{"formula": "MgSbSe2Br", "sg": "C2/m", "xc": "DFT-HSE06", "calculated lowest direct band-gap energy E_dir [eV]": 2.326}